Simulation summary

With ωB97M-V/SMD//B3LYP-D4 with no outer waters, we obtain for [Au(OH)3(H2O)](aq) (singlet with a square-planar ligand arrangement) a lowest Au–hydroxide bond order (Wiberg) of 0.45, a WBI_max(Au–OH) of 0.57 and an Au–OH₂ bond order (Wiberg) of 0.26. Calculations on polar orthorhombic (Pca21) HfO2 with Eu on 6.25% of the cation sites and compensating vacancies on 1.56% of the O sites (stress-free, one quasi-random Hf30Eu2O63 cell) with hybrid DFT (HSE06) (remark: not checked against measurements; 4f levels left out) yield a theoretical energy band gap (counting any defect levels) of 4.98 eV. With ωB97M-V/SMD//B3LYP-D4, we obtain for the aqueous cleavage of the Hf-O bond of HfF3-OSi(OH)3 (a cluster model of a silicate of Hf) by water (hydrolysis in pure H₂O, 3 explicit waters in addition to the reactants) (remark: this method missed its lab check; the change with temperature is unreliable; rough, as its top isn't a saddle; the metal has fewer neighbors than in many solids, so may react far more easily than its film; the metal may hold too few waters; ωB97M-V's barriers on metals are below measured ones; forms with a further bridge, which can be much lower, were left out) a Δ‡G at 80 °C (greatest increase from the reactants or any preceding local minimum) of 69.3 kJ mol⁻¹, a lg(k/s⁻¹) per bond from Eyring theory in pure H2O at 80 °C of 2.6, a Δ‡G at 160 °C (greatest increase from the reactants or any preceding local minimum) of 69.6 kJ mol⁻¹ and a lg(k/s⁻¹) per bond from Eyring theory in pure H2O at 160 °C of 4.6. With transition-state theory on HSE06-D3(BJ)//r²SCAN+rVV10, we obtain for the reaction O-H* + Ru(EtCp)2 → O-Ru(EtCp)* + EtCpH (Ru(EtCp)2 = bis(ethylcyclopentadienyl)ruthenium) at a full inhibitor layer of bis(dimethylamino)dimethylsilane (bound by SiMe2(NMe2)2 + H* → SiC4H12N* + C2H7N; 2.0 per nm²), less one molecule per cell, on β-Si3N4(0001) with surface group densities of 6.0 nm⁻² (OH) and 6.0 nm⁻² (NH) (1.50 nm² surface unit cell, gas-phase pressure of 10 Pa) (remark: not checked against measurements; the slab has a lower form; with estimated vibrations) a −k_B d ln k_des/d(1/T) of the gaseous product at 250 °C of 1.29 eV and a log10 k_des (k_des in s⁻¹) for the gaseous product at 250 °C of 7.3.